## Sc4GeS2 (space group Cmcm), Rh in dilute solid solution
r²SCAN results
remark: it replaces Ge
dissolution energy at saturation: 0.44 eV
relaxation volume ΔV_rel: -0.3 Å³ per solute atom

## ThAuSi (space group P-6m2), Sn in dilute solid solution
r²SCAN results
remark: it replaces Si
dissolution energy at saturation: 0.35 eV
relaxation volume ΔV_rel: 11.3 Å³ per solute atom

## NiBi3 (space group Pnma), dilute Si solute
r2SCAN+rVV10 results
remark: it replaces Bi
dissolution energy at saturation: 2.15 eV
relaxation volume ΔV_rel: -4.6 Å³ per solute atom

## ThCr2Si2-type SrCo2Si2 (space group I4/mmm), dilute Ag solute
r²SCAN results
remark: it replaces Co
dissolution energy at saturation: 1.69 eV
relaxation volume ΔV_rel: 8.9 Å³ per solute atom

## Sc2Ru5GaSi2 (space group P4/mbm), Ir in dilute solid solution
r²SCAN results
remark: it replaces Ru
dissolution energy at saturation: -0.11 eV
relaxation volume ΔV_rel: 0.2 Å³ per solute atom

## CoCu2Al7 (space group P4/mnc), Sn in dilute solid solution
r²SCAN results
remark: it replaces Al
dissolution energy at saturation: 0.86 eV
relaxation volume ΔV_rel: 7.4 Å³ per solute atom

## Nb3B4 (space group Immm), dilute Cr solute
r²SCAN results
remark: it replaces Nb
dissolution energy at saturation: 0.53 eV
relaxation volume ΔV_rel: -3.9 Å³ per solute atom
μ_solute: 2.1 μB

## Mg17Al12 (space group I-43m), Sn in dilute solid solution
r²SCAN results
remark: it replaces Al
dissolution energy at saturation: 0.81 eV
relaxation volume ΔV_rel: 9.9 Å³ per solute atom

## C49 zirconium disilicide, Mo in dilute solid solution
r²SCAN results
remark: it replaces Zr
dissolution energy at saturation: 1.72 eV
relaxation volume ΔV_rel: -7.8 Å³ per solute atom

## Fe2CoGe (space group F-43m), dilute Ti solute
r²SCAN results
remark: it replaces Fe
dissolution energy at saturation: 0.62 eV
relaxation volume ΔV_rel: 1.4 Å³ per solute atom
μ_solute: -0.5 μB

## C49 hafnium disilicide, Rh in dilute solid solution
r²SCAN results
remark: it replaces Si
dissolution energy at saturation: 1.06 eV
relaxation volume ΔV_rel: 0.7 Å³ per solute atom

## Pd3S (space group Cmcm), dilute Si solute
r²SCAN results
remark: it replaces S
dissolution energy at saturation: 1.16 eV
relaxation volume ΔV_rel: 0.5 Å³ per solute atom